Compound  Symmetry  Case  Method  Remark  ⁸⁹Y isotropic hyperfine coupling constant [MHz]  ⁸⁹Y dipolar hyperfine coupling constant T (A∥ = A_iso + 2T) [MHz]
cubic yttrium sesquioxide  Ia-3  Hf–Hf defect pair (Hf(Y)–Hf(Y)), charge -1, spin 1/2, on the Y site with 6 O at a mean 2.28 Å and the Y site with 6 O at a mean 2.28 Å, about C1 symmetry, nucleus: Y with 6 O at 2.22 to 2.40 Å, 3.8 Å from the atom with the most spin  r²SCAN on HSE06 geometries  hardly checked against measurements for such a metal; the orbital term is left out, and may be large; the isotropic part lacks core polarization  -23.6  -3.22